DFT results

NiBa3Sb2O9(10-10) (P6_3/mmc, #194), half a layer of Ba2Ni2 termination above O, from the bulk band edges
functional: HSE06
IP: 5.68 eV

δ-yttrium disilicate(010) (Pnma, #62), Y termination above 2 O, from the bulk band edges
functional: HSE06
IP: 5.28 eV

LaRhS3 (Pnma), (001) surface, ending in S over La, from the bulk band edges
functional: r2SCAN
IP: 4.84 eV

MgCdZn2Se4 (I-42m), (110) surface, ending in MgCdSe2 over Zn2Se2, from the bulk band edges
functional: HSE06
IP: 6.28 eV

BeZnSn2As4 (I-4), (101) surface, ending in half a plane of Zn over As, from the bulk band edges
functional: HSE06
IP: 5.03 eV

NbBa2N3(010) (C2/c, #15), 2 Ba termination above 2 N, 2 Ba and 2 N, from the bulk band edges
functional: r2SCAN
IP: 2.31 eV

C4H6Mn2O6(10-2) (P2_1/c, #14), H termination above O, from the bulk band edges
functional: HSE06
IP: 5.83 eV

ordered GeSe0.75S0.25(010) (Pmn2_1, #31), Ge2SeS termination above Ge2Se2, from the bulk band edges
functional: HSE06
IP: 4.67 eV